Calculated properties

Crystal	Case	Theory	Remark	TS energy relative to separated reactants [eV]	Surface reaction barrier starting from the adsorbed state [eV]	ΔE_TS = E_TS(with inhibitor) − E_TS(without inhibitor), best site on each surface [eV]
amorphous Al2O3 with 7.2 OH/nm²	reaction Mo(MeCp)(CO)2(NO) → Mo(MeCp)(CO)(NO)* + CO (Mo(MeCp)(CO)2(NO) = dicarbonyl(methylcyclopentadienyl)(nitrosyl)molybdenum) at a full inhibitor layer of bis(dimethylamino)dimethylsilane (bound by SiMe2(NMe2)2 + H* → SiC4H12N* + C2H7N; 1.8 per nm²), 1.11 nm² cell	HSE06-D3(BJ)//r2SCAN+rVV10	not checked against measurements; an unconfirmed saddle; one patch of a glass that a learned potential made; the slab has a lower form	1.43	2.10	1.30